Al2MoO6 (space group P42/mnm), interstitial Al / r²SCAN with HSE06 band edges (remark: further charges may be stable) / N_unpaired (q = +3): 0.00 / N_unpaired (q = +2): 1
KNaTe (space group #62), vacant K site / r²SCAN+rVV10 with HSE06 band edges (remark: further charges may be stable) / N_unpaired (q = 0): 1 / N_unpaired (q = -1): 0.00